Computed values

Within DFT (r2SCAN), the substitutionally Pb-doped Σ9 (221)[1-10] symmetric tilt boundary in fcc Cu (1 Pb per 0.39 nm² of GB, tension ⊥ GB, 0 K, fixed lateral cell, 80-site bicrystal, min. lateral size 5.1 Å, GB–GB distance 12 Å) (remark: a rearranged structure's, as it gave way in part first, so it may depend much on the loading steps) is found to have a mean lateral stress (at the highest normal stress, tension positive) of 9.3 GPa and a shear stress on the boundary plane (at the highest normal stress) of 0.7 GPa.

the Σ3 (111)[1-10] symmetric tilt grain boundary in L12 Al3Sc (40-site bicrystal supercell, smallest width 5.8 Å, 12 Å between boundaries, stretched along the boundary normal at 0 K with lateral dimensions fixed, 450 eV energy cutoff) was studied in DFT (r2SCAN), where its mean lateral stress (at the highest normal stress, tension positive) equals 3.5 GPa and its shear stress on the boundary plane (at the highest normal stress) equals 0.0 GPa.

Within DFT (r2SCAN), the substitutionally Ga-doped Σ9 (221)[1-10] symmetric tilt boundary in fcc Al (1 Ga per 0.48 nm² of GB, tension ⊥ GB, 0 K, fixed lateral cell, 80-site bicrystal, min. lateral size 5.6 Å, GB–GB distance 14 Å) (remark: a rearranged structure's, as it gave way in part first, so it may depend much on the loading steps) is found to have a mean lateral stress (at the highest normal stress, tension positive) of 8.4 GPa and a shear stress on the boundary plane (at the highest normal stress) of 0.0 GPa.